We ran PBEsol on AlIr in P3m1, no. 156 (-3% (0001) biaxial strain) and found that its calculated band gap E_g is 0.00 eV.
When Pt₂ThSi₂ in I4/mmm, no. 139 (-2.4% (100) biaxial strain) is calculated with r²SCAN, the calculated band gap E_g is 0.00 eV.
When AlBN₂ in Pmm2, no. 25 (external pressure of 2 GPa) is calculated with HSE06@PBE, the calculated band gap E_g is 3.72 eV.
When In2PCl in P-6m2 is calculated with MS2, the calculated band gap E_g is 0.71 eV.